amorphous InGaZnO_x (In/Ga/Zn molar ratio 5/1/3), O atom (bonded to 4 In and 1 Zn; to 3 In and 1 Zn without the defect; 3.00 Å from the defect) at interstitial H (charge -1; as H on metal; nearest metals In at 1.8 Å, Ga at 2.0 Å, Ga at 2.6 Å, Zn at 2.8 Å and In at 3.4 Å) by r²SCAN (remark: not checked against measurements; a learned potential made the glass; usually not the lowest form at this charge; without the cell's charged background, about 0.2 eV higher per unit of positive charge; with the core hole its sign may differ) -> initial-state O 1s core-level binding energy shift relative to the O average in the defect-free film -0.18 eV, initial-state ΔBE(O 1s) vs. the same atom without the defect -0.10 eV
amorphous Ga-Zn oxide (Ga:Zn = 5:1), O atom (bonded to 4 Ga; to 3 Ga without the defect; 2.63 Å from the defect) at an O vacancy holding one H (charge +1; as H on metal; the missing O was bonded to 3 Ga; nearest metals Ga at 1.7 Å, Ga at 1.8 Å, Ga at 2.2 Å, Ga at 3.5 Å and Ga at 3.5 Å) by HSE06 on r²SCAN geometries (remark: such values missed their lab check; a learned potential made the glass) -> ¹⁷O NMR quadrupolar coupling parameter C_Q 3.06 MHz
breaking of the silicon-silicon bond in Si(SiH3)2(OH)-SiH3 (a molecular model of silicon) by liquid water, extra explicit H2O: 6, medium: pure water, mechanism: associative by ωB97M-V/C-PCM//B3LYP-D4 (remark: this method missed its lab check) -> free energy of the pre-reaction complex with respect to the isolated reactants at 25 °C 12.2 kJ/mol, relative Gibbs free energy of TS1 (Si-O bond forming and 2 H transfers, 25 °C, separated reactants set to zero) 97.7 kJ/mol, Gibbs free energy at 25 °C of adduct intermediate Int1 referenced to the infinitely separated reactants 97.0 kJ/mol, ΔG(separated reactants → TS2) at 25 °C (H transfer with Si–Si bond breaking) 102.9 kJ/mol, Gibbs free energy change at 25 °C from the separated reactants to the second intermediate, with the bond broken and a new group bonded to the central atom 90.8 kJ/mol, Gibbs free energy of the product complex relative to the separated reactants at 25 °C -76.8 kJ/mol
bare Mo(110), reaction MoCl5 → MoCl4* + Cl* at a full inhibitor layer of (dimethylamino)trimethylsilane (bound by SiMe3(NMe2) → SiC5H14N* + ½ H2; 2.0 per nm²), 1.54 nm² cell by rev-vdW-DF2//r²SCAN+rVV10 (remark: not checked against measurements; the inhibitors move aside, over an unknown barrier) -> energy change of reaction from isolated reactants to adsorbed products -6.03 eV
antipolar orthorhombic (Pbca) HfO2 with Ba on 3.12% of the cation sites and compensating vacancies on 1.56% of the O sites, clamped to the polar phase's (111) plane at +3% biaxial strain, in its own lowest orientation, one quasi-random Hf31BaO63 cell by LDA (remark: not checked against measurements) -> calculated band gap E_g (counting any defect levels) 4.00 eV
amorphous SiO2 with 4.1 OH per nm², reaction [C2H3O2]* + Hf(OiPr)4 → OiPr* + [C2H3O2]Hf(OiPr)3 (Hf(OiPr)4 = tetraisopropoxohafnium) at a full inhibitor layer of acetic acid (bound by AcOH + OH* → C2H3O2* + H2O; 3.4 per nm²), less one molecule per cell,, 1.45 nm² cell, gas at 10 Pa by transition-state theory on ωB97M-V//r²SCAN+rVV10 (remark: not checked against measurements; an unconfirmed saddle; one patch of a glass that a learned potential made; the slab has a lower form; with estimated vibrations) -> common logarithm of the net per-site reaction rate in s⁻¹ at 150 °C, competition from other reactions ignored 1.1, common logarithm of the net per-site reaction rate in s⁻¹ at 250 °C, competition from other reactions ignored 3.3, common logarithm of the net per-site reaction rate in s⁻¹ at 350 °C, competition from other reactions ignored 2.5
interstitial H in amorphous In-Zn oxide (In:Zn = 1:5), 150-atom sample no. 1, Fermi level at the conduction band minimum, against ½H2 by HSE06 (relaxed in HSE06) (remark: a learned potential made the glass; the activation energy is too high, to judge by measurements) -> E_form,min + E_mig (long-range), charge +1 0.14 eV
aqueous cleavage of the Si-N bond of Si(OH)3-N(SiH3)2 (a cluster model of silicon nitride) by HO2⁻ (keeping its O-O bond), with 3 extra explicit water molecules and 1 M etchant, via an associative route by PBE0-D3(BJ)/SMD//B3LYP-D4 (remark: this method missed its lab check) -> free energy of the pre-reaction complex with respect to the isolated reactants at 25 °C -22.0 kJ/mol, relative Gibbs energy of TS1 (Si-O formation, 25 °C, separated reactants taken as zero) 29.3 kJ/mol, Gibbs free energy at 25 °C of adduct intermediate Int1 referenced to the infinitely separated reactants 16.4 kJ/mol, Gibbs free energy of the second intermediate (adduct) relative to the separated reactants at 25 °C 52.4 kJ/mol, Gibbs free energy of the product complex relative to the separated reactants at 25 °C -23.5 kJ/mol
RuO4 adsorbed on the Al-terminated RuAl(100) surface by optB88-vdW//rev-vdW-DF2 (remark: the same calculation in rev-vdW-DF2 missed its lab check on binding energies; the surface itself rearranges) -> adsorption free energy in the harmonic approximation at 200 °C and 10 Pa -6.94 eV, adsorption free energy in the harmonic approximation at 300 °C and 10 Pa -6.65 eV, adsorption free energy in the harmonic approximation at 400 °C and 10 Pa -6.37 eV
tetragonal (P42/nmc) phase of ZrO2 doped with La on 6.25% of cation sites, with 1.56% of the O sites vacant for charge compensation, +3% biaxial strain relative to the polar phase's (111) plane, lowest-energy orientation for this phase, one Zr30La2O63 SQS cell by LDA (remark: not checked against measurements; the tetragonal cell is distorted, and is tetragonal only on average) -> orientationally averaged ε_∞ 5.39
bare (001) surface of the monoclinic polymorph of WO3, ordered monolayer of the thiol C11H22S (R-SH → RS* + H*, R = undec-10-enyl, H* on a surface anion), 1.84 molecules per square nanometre, with 1 in the computational cell by optB88-vdW on rev-vdW-DF2 geometries (remark: not checked against measurements; protons moved, so the layer isn't quite the equation's product) -> ΔE_rxn per molecule (vs uncoated surface + gas, negative if favourable) -2.09 eV
H interstitial in low-density amorphous InGaZnO4 (5.53 g/cm³), charge -1, H coordinated by Zn at 1.64 Å and Ga at 2.05 Å, nearest-neighbour O of H at 2.62 Å by r²SCAN (remark: a learned potential made the glass; this method's wavenumbers just missed their lab check) -> harmonic ν_max of H 1373 1/cm, net charge on H by Bader partitioning -0.44 e